DFT results

- tetragonal Al4ScY5 in P4/mmm, No. 123, (110) surface plane, 10.1 Å film: r²SCAN+SOC density of states within about 0.2 eV of the Fermi level 0.850 states/eV per atom
- Ag2Pt3, (0001) surface slab, about 12 Å thick, with Ru for the outermost Pt: HSE12s density of states within about 0.2 eV of the Fermi level 0.643 states/eV per atom, spin polarisation near the Fermi level -46.30 %, largest spin moment on one atom 2.406 μB
- tetragonal MoTa4 in I4/mmm, No. 139, (001) surface plane, 8.2 Å film: HSE06 hybrid DFT density of states within about 0.2 eV of the Fermi level 0.712 states/eV per atom
- tetragonal AgTi2 in I4/mmm, No. 139: r²SCAN+D3(BJ) density of states within about 0.2 eV of the Fermi level 0.616 states/eV per atom, mean Fermi velocity 3.685 10⁵ m/s
- tetragonal Ru5ScZr4 in P4/mmm, No. 123: DFT (PBEsol) density of states within about 0.2 eV of the Fermi level 0.291 states/eV per atom, shear modulus (Hill average) 84.70 GPa, Young's modulus (Hill average) 221.0 GPa, elastic constant C11 348.8 GPa, elastic constant C12 111.8 GPa, elastic constant C13 107.0 GPa
- monoclinic Mo2V in P21/m, No. 11: DFT (PBEsol) density of states within about 0.2 eV of the Fermi level 0.608 states/eV per atom, shear modulus (Hill average) 104.7 GPa, Young's modulus (Hill average) 276.4 GPa, Poisson's ratio (Hill average) 0.319, longitudinal speed of sound in a polycrystal 6.527 km/s, transverse speed of sound in a polycrystal 3.363 km/s
- Ag2Ba2Sn, (010) surface slab, about 13 Å thick (on the ordered crystal's own axes), with Zn for the outermost Ag: r2SCAN meta-GGA density of states within about 0.2 eV of the Fermi level 0.438 states/eV per atom
- tetragonal CoHf5Zn4 in P4/mmm, No. 123, (110) surface plane, 4.6 Å film: HSE06 hybrid DFT density of states within about 0.2 eV of the Fermi level 0.744 states/eV per atom
- tetragonal CSb2Sc2Y2 in I4/mmm, No. 139, (100) surface plane, 8.9 Å film: DFT (PBEsol) density of states within about 0.2 eV of the Fermi level 0.877 states/eV per atom
- tetragonal Au8Sn in I4/mmm, No. 139, (001) surface plane, 4.1 Å film: DFT (PBEsol) density of states within about 0.2 eV of the Fermi level 0.355 states/eV per atom
- CuInSn in F-43m, (110) surface, 13.4 Å film: DFT (PBEsol) density of states within about 0.2 eV of the Fermi level 0.335 states/eV per atom
- tetragonal C3Ta2W in I4/mmm, No. 139, (001) surface plane, 6.6 Å film: HSE03 density of states within about 0.2 eV of the Fermi level 0.347 states/eV per atom